At the HSE06 hybrid DFT level, nitryl hexafluorobromate (P1) shows a theoretical direct band gap of 5.76 eV. According to HSE06+D3, (NH4)2PdCl6 (Fm-3m) has a theoretical direct band gap of 2.27 eV, a mass density of 2.58 g/cm3 and a formation energy with respect to competing phases of 6 meV atom⁻¹. Measurements on (NH4)2PdCl6 (Fm-3m) find a density of 2.418 g/cm³ (I1_1 cubic). At the r2SCAN+rVV10 level, β-platinum dioxide shows a total magnetic moment per atom of 0.00 μB/atom. According to r2SCAN+rVV10, averaged at 300 K, the manganese tin telluride Mn3SnTe4 (R-3m) has an avg. mh* of 0.37 mₑ. At the r2SCAN meta-GGA level, lead zirconate (R-3) shows a mass density of 6.58 g/cm3, a formation energy with respect to competing phases of 71 meV atom⁻¹ and a cohesive energy of 6.08 eV/atom. Experiment gives PbZrO3 (Pbam) a density of 8.3 g/cm³. At the r2SCAN with independent particles and HSE06's gap, where absorption reaches 1 per μm level, CsF3 (I4/mcm) (remark: by direct transitions alone, 0.05 eV above the indirect gap) shows a photon energy at α = 1 × 10⁴ cm⁻¹ of 4.50 eV. At the DFT (PBEsol) level, Ba3Ga3Si2AsO14 (P321) shows a maximum thickness-shear electromechanical coupling coefficient k² of 5.7 %, a largest thin-film transverse piezoelectric coefficient e31,f of 0.74 C/m² and a max. harvester FoM e31,f²/ε of 5.6 GPa. According to r2SCAN meta-GGA, Ba(N3)2 (P21/m) has an electronic dielectric constant of 2.93, a frequency of the softest optical mode at the Brillouin-zone center of 43 cm^-1 and a wavenumber of the highest vibrational mode at the Brillouin zone center with TO–LO splitting of 2240 cm^-1. According to r2SCAN meta-GGA, lead orthovanadate (P-1) has a total magnetic moment per atom of 0.00 μB/atom. At the the Bethe-Salpeter equation (on r2SCAN's bands) level, the potassium magnesium hydride K2MgH4 (I4/mmm) shows a BSE-calculated electron–hole binding energy of the lowest-lying spin-singlet exciton of 0.848 eV and a ΔEST of 366.6 meV. At the r2SCAN meta-GGA level, CsIBr2 (R-3m) shows a theoretical band gap Eg of 2.16 eV. At the r2SCAN meta-GGA level, the lithium copper sulfide Li3CuS2 (P-4m2) (temperature: 300, doping: 19) shows an electron conductivity effective mass at room temperature and a carrier concentration of 10¹⁹ cm⁻³ of 0.39 mₑ, a Fermi surface complexity factor at an electron concentration of 10¹⁹ cm⁻³ and 300 K of 1.8, a doping-optimized n-type power factor at room temperature for a 10 fs scattering time of 10.1 μW/(cm K²), a best-axis power factor S²σ at optimal electron doping at room temperature for a relaxation time of 10 fs of 10.2 μW/(cm K²), an n-type PF_best/PF_worst at room temperature and the optimal doping for the best axis of 1.0 and a conductivity effective mass m*c for 10¹⁹ cm⁻³ p-type doping at room temperature of 1.38 mₑ. At the HSE06 hybrid DFT level, manganese tribromide (P-31m) shows a theoretical band gap Eg of 0.00 eV. According to r2SCAN, averaged at 300 K, the cesium silver lead chloride Cs2AgPbCl5 (Ima2) has an avg. mh* of 3.25 mₑ. At the r2SCAN meta-GGA level, the lead platinum oxide PbPt2O4 (Pnma) shows a mass density of 10.58 g/cm3, a formation energy with respect to competing phases of 120 meV atom⁻¹ and a cohesive energy of 4.39 eV/atom. At the an independent-particle absorption spectrum (r2SCAN, shifted to HSE06's gap) level, the barium calcium uranium oxide Ba2CaUO6 (Fm-3m) shows a photon energy at α = 1 × 10⁴ cm⁻¹ of 4.92 eV, a high-frequency dielectric constant ε∞ in the independent-particle approximation of 3.77, a constringence of 37.4, a polarization anisotropy of the absorption onset of 0.00 eV and a theoretical optical absorption edge minus bandgap of 0.77 eV.